DFT results

When the (1 1 0) BaMg2N2 surface (space group #10) (10.7 Å film) is calculated with r2SCAN+D4 (remark: doubtful: it includes the strain energy of another functional's geometry), the surface energy is -0.2 J/m².
We ran SCAN on a neutral Pb vacancy (site 3 of 3) in Pb3Ti2SnO9 (space group Pm) (30-atom cell, from the pure elements) (remark: doubtful: it includes the strain energy of another functional's geometry) and found that its formation energy is 4.6 eV.
When a two-dimensional structure of I-copper tungsten sulfide (2 layers) is calculated with SCAN, the electron affinity is 4.2 eV.
We ran TPSS on the (1 1 1) diamond cubic elemental silicon surface (space group #227) (6.3 Å film, hydrogen-capped) (remark: doubtful: it includes the strain energy of another functional's geometry) and found that its surface energy relative to the bulk and H2 molecules is 0.027 J/m².
When the (11-20) η-Hf3N2 surface (9.6 Å film) is calculated with PBEsol, the density of states within about 0.2 eV of the Fermi level is 0.493 states/eV per atom.
We ran r2SCAN+D3(BJ) on Zr2SnPtS8 (space group #12) and found that its hole mass (harmonic mean over directions) is 0.721 m_e.
When a slab model of the (11-20) surface of MgAl (about 9 Å thick ({110} on the underlying cubic axes), with Zn for the outermost Mg) is calculated with PBE (remark: doubtful), the density of states within about 0.2 eV of the Fermi level is 0.399 states/eV per atom.
When the (0 1 0) PtPdSi2 surface (space group #26) (12.1 Å film) is calculated with PBE, the mean distance to the nearest neighbour is 2.416 Å, the distance between the film's outermost nuclei is 10.91 Å and the shortest distance between two atoms is 2.379 Å.